First-principles data

Task: estimate the DFT (r2SCAN) result for the 10 non-hydroxyl O atoms (those within 4 Å of the defect) at interstitial H (charge -1; as a hydroxyl; nearest metals Zn at 2.3 Å, Ga at 2.3 Å, In at 2.6 Å, In at 2.8 Å and In at 2.8 Å) in low-density amorphous InGaZnO₄ (4.75 g/cm³) (remark: not checked against measurements; a learned potential made the glass; it may ionize in a larger cell; metals trap two of the electrons, and in HSE06 such forms are almost never as stable as charge +1; includes a lasting rearrangement of the glass; without the cell's charged background, about 0.2 eV higher per unit of positive charge).
Answer: initial-state contribution to the mean oxygen 1s binding-energy shift from the same atoms in the absence of the defect -0.28 eV